First-principles data

Q: What does HSE12s give for a (100)-oriented Rb2CdFCl3 surface (#71) (11.1 Å slab)?
A: The ionization potential is 6.94 eV.

Task: estimate the HISS result for Zr5TaZn4 (#123).
Answer: density of states within about 0.2 eV of the Fermi level 0.425 states/eV per atom